| formula | space group | system | method | result |
|---|---|---|---|---|
| In5AlP6 | No. 115 | - | GFN1-xTB (tight binding) | atomic volume 25.6 Å³ per atom |
| MoReTe4 | No. 187 | at 2 GPa | rVV10 | atomic volume 25.6 Å³ per atom |
| BiTaBr8 | P2/m | - | PET-OMat-S+D3(BJ) (machine-learned potential) | formation enthalpy -1.04 eV atom⁻¹ |
| RuCoPdNi | No. 47 | - | PBE | theoretical E_gap 0.00 eV |